Calculated properties

crystal	system	method	vacancy formation energy of the least electronegative element [eV]	vacancy-induced change in total magnetic moment [μB]
indium monotelluride-II	V<sub>In</sub>[0]	r2SCAN+rVV10	0.23	0.00